Computed values

formula  space group  theory  cell volume per atom [Å^3/atom]
Sc₂SiS  Cmcm, orthorhombic  r²SCAN+rVV10  18